Simulation summary

formula & case & method & remark & lower limit of log10 of the uptake rate on Cu(110) over that on SiO2 (250 °C) & lower limit of log10 of the uptake rate on Cu(110) over that on SiO2 (350 °C) & upper limit of log10 of the uptake rate on Cu(110) over that on SiO2 (250 °C) & upper limit of log10 of the uptake rate on Cu(110) over that on SiO2 (350 °C) \\
\hline
clean copper (110) versus OH-terminated amorphous SiO$_2$ (4.1 OH/nm²) & initial uptake of tricarbonyl(trimethylenemethane)ruthenium with no inhibitor, partial pressure of the precursor: 10 Pa & transition-state theory on rev-vdW-DF2//r2SCAN+rVV10 (no better than guessing on published processes) & this method missed its lab check on sticking probabilities; first steps on ideal surfaces, not a film's selectivity; one patch of a glass that a learned potential made; the limits are for a further step that takes 1 s or no time; the reference surface relaxed to a lower form; the slab has a lower form; this approach missed its lab check on selectivity; uptake on Cu(110) may be too high & 7.9 & 7.5 & 10.3 & 11.6 \\